First-principles data

YZnSn in P63/mmc, +1% biaxial strain in the (0001) plane / HSE (remark: doubtful) / energy relative to the unstrained cell 2.041 meV/atom
CoNi5O8 in F-43m, +2% (111) biaxial strain / CHGNet 0.3.0 (machine-learned potential) / energy relative to the unstrained cell 3.339 meV/atom / mean in-plane stress, positive in tension 2.402 GPa
wurtzite manganese telluride in P63mc, +1% (10-10) biaxial strain / SevenNet-0 (machine-learned potential) (remark: not the ground state) / energy relative to the unstrained cell 0.761 meV/atom / mean in-plane stress, positive in tension 0.378 GPa
Ba2HfZrF12 in C222, +0.5% biaxial strain in the (100) plane / GGA-PBEsol / energy relative to the unstrained cell 0.164 meV/atom / mean in-plane stress, positive in tension 0.898 GPa
Si3Ge6C in R3m, -1% strain applied along the [0001] axis / PET-OMat-S (machine-learned potential) / energy relative to the unstrained cell 0.996 meV/atom / uniaxial stress, positive in tension -1.574 GPa
Ga3NAs2 in I-4m2, +1.6% (001) biaxial strain / r²SCAN / energy relative to the unstrained cell 4.579 meV/atom / mean in-plane stress, positive in tension 2.423 GPa
Lu3Cu3SeS5 in P31m, +1.5% shear deformation between [1-100] and [11-20] / SevenNet-0 (machine-learned potential) / energy relative to the unstrained cell 0.490 meV/atom / shear stress 0.519 GPa
indium tungstate in Pbcn, under biaxial strain of +3% in the (001) plane, other dimensions fixed / GGA-PBEsol / energy relative to the unstrained cell 9.598 meV/atom / mean in-plane stress, positive in tension 2.955 GPa
In4N3P in Cm, under biaxial strain of +2.4% in the (001) plane, other dimensions fixed / N12 / energy relative to the unstrained cell 13.96 meV/atom / mean in-plane stress, positive in tension 5.269 GPa
hexagonal zirconium ruthenium phosphide, +1% (11-20) biaxial strain / r²SCAN / energy relative to the unstrained cell 3.378 meV/atom / mean in-plane stress, positive in tension 3.574 GPa
TiHf2NbO8 in Cm, +2.4% strain applied along the [001] axis / r²SCAN / energy relative to the unstrained cell 5.634 meV/atom / uniaxial stress, positive in tension 5.917 GPa
C18H10Cl2O2S2 in P-1, [100] axis strained by +1.5%, remaining dimensions unchanged / rVV10 / energy relative to the unstrained cell 0.178 meV/atom / uniaxial stress, positive in tension 0.272 GPa